Computed values

formula & case & functional & remark & binding energy (positive if bound) relative to interstitial H 4.3 Å into the β-Ga2O3 (Fermi level at the VBM of β-Ga2O3) [eV] \\
\hline
N on O's site with added H near the interface of amorphous Al2O3 on β-Ga2O3(-201) & 3.3 Å into the β-Ga2O3 from interface 1 & r²SCAN & one site in one model; the passivant doesn't stay bonded at the defect; not checked against measurements & -0.51 \\